Computed values

1. Cs2NaAlH6 (space group Fm-3m): r2SCAN computed lowest direct band-gap energy E_dir 3.148 eV
2. Na₄BaAs₂ (space group #166): evGW@r²SCAN computed lowest direct band-gap energy E_dir 1.621 eV
3. Ba₂SrO₃ (space group #71): DSH computed lowest direct band-gap energy E_dir 4.811 eV
4. CsNaHgO₂ (space group #107): B3LYP computed lowest direct band-gap energy E_dir 3.508 eV
5. YSc₂AlN₄ (space group #166), external pressure of 9 GPa: HSE06 computed lowest direct band-gap energy E_dir 2.272 eV
6. GaBAs₂ (space group #115), external pressure of 9 GPa: HSE06 computed lowest direct band-gap energy E_dir 1.251 eV
7. NaScBi₂O₆ (space group #146): AK13 computed lowest direct band-gap energy E_dir 1.261 eV
8. Rb₃TeH (space group #221): r²SCAN+rVV10 computed lowest direct band-gap energy E_dir 3.273 eV